At the RPBE level, diffusion of P along the (11-21)[1-100] symmetric tilt GB in hcp Ru (remark: the same calculation in r2SCAN missed its lab check) shows a solute segregation energy from the preferred site in bulk ruthenium (negative for binding) of -1.10 eV.